| crystal | space group | case | theory | remark | density of states within about 0.2 eV of the Fermi level [states/eV per atom] |
|---|---|---|---|---|---|
| Cu7Ag2 | P-31m | +3% shear strain between [0001] and [1-100] | r2SCAN+SOC | doubtful | 0.254 |